Calculated properties

Within DFT-r2SCAN, tetragonal Ag2ZnSiO4 (I-42m) (remark: doubtful) is found to have an average electronic part of the relative permittivity of 4.232 and a directionally averaged long-wavelength refractive index of 2.057.

Measurements on MgPtSb (F-43m) find a = 6.263 Å (filled zincblende type). Within DFT-r2SCAN, half-Heusler MgPtSb (F-43m) is found to have a unit-cell edge length a of 6.288 Å, a calculated density of 9.113 g/cm^3, a mean NN distance of 2.723 Å and an average distance from Pt to its 8 nearest neighbors of 2.723 Å.

Within r²SCAN+SOC, tetragonal Cs5AgCl4 (I4/mmm) (uniaxially strained by -1.6% along [001]) is found to have a volume of 44.3 Å³/atom.

tetragonal MgCu2SiS4 (I-42m) was studied in PET-OMat-S (machine-learned potential), where its elastic stiffness c44 equals 41.10 GPa, its isotropic Poisson ratio (VRH) equals 0.327, its polycrystalline P-wave velocity equals 5.844 km s⁻¹, its polycrystalline shear wave velocity equals 2.962 km s⁻¹ and its Debye temperature from elastic constants equals 370.9 K.

monoclinic hafnium(IV) oxide (uniaxially strained by +2% along [001]) was studied in DFT-r2SCAN, where its longest O bond length in the first coordination shell equals 2.267 Å and its mean transverse normal strain equals -0.472 %.

LiScSTe (Cc) was studied in vdW-DF3-opt1, where its E_f equals -1.36 eV per atom.

Within PBEsol on HSE06 bands + spin-orbit coupling, Janus SnSSe is found to have a direction-averaged μe at 300 K of 66.81 cm²/(V s), a μe in the basal plane at 300 K of 75.47 cm²/(V s), a μe,∥c (300 K) of 49.49 cm²/(V s), a longitudinal electron mobility (parallel to stress, 300 K) of 75.47 cm²/(V s), an electron mobility μe at 300 K averaged over directions normal to the stress axis of 62.48 cm²/(V s) and a hole mobility μh at 300 K (averaged over directions) of 25.14 cm²/(V s).

Within DFT-r2SCAN, Cd2SnS3 (Immm) is found to have a volume of 21.7 Å³/atom.

Within rev-vdW-DF2, tetragonal Ba2Cu (I4/mmm) is found to have a density of electronic states g(E) within roughly 0.2 eV on either side of the Fermi level of 0.903 states/eV per atom and a mean Fermi speed of 4.005 10⁵ m/s.

tetragonal LaRhAsO (P4/nmm) was studied in mBEEF, where its E_f equals -2.23 eV per atom.

Within rVV10, trigonal HfSnS4 (P3m1) is found to have a theoretical Eg of 0.99 eV.

CuAlGaO4 (Imma) was studied in DFT-PBEsol (remark: doubtful: the cell and its end members may not have kept one structure), where its excess enthalpy over a mechanical mixture of Fd-3m CuAl2O4 and Fd-3m CuGa2O4 equals 4.800 meV/atom.

Within MACE-MPA-0 (machine-learned potential), tetragonal CrW3Sb8 (P422) (remark: not the ground state) is found to have a polycrystalline shear wave velocity of 2.211 km s⁻¹ and a Debye temperature from elastic constants of 266.6 K.

cubic ordered FrBa0.5Sr0.5F3 (Fm-3m) (under biaxial strain of -2% in the (111) plane) was studied in PET-MAD-S 1.6 (machine-learned potential) (remark: without LO-TO splitting), where its highest phonon wavenumber at q = 0 (without LO–TO splitting) equals 420 cm⁻¹.

Within PET-MAD-S 1.6 (machine-learned potential), monoclinic Mg2NiN2 (C2/m) (under biaxial strain of +1.5% in the (001) plane) is found to have a volume of 12.1 Å³/atom.

Within DFT-r2SCAN, orthorhombic Ga6PAs5 (C222) is found to have a CBM effective mass of 0.06 m_0.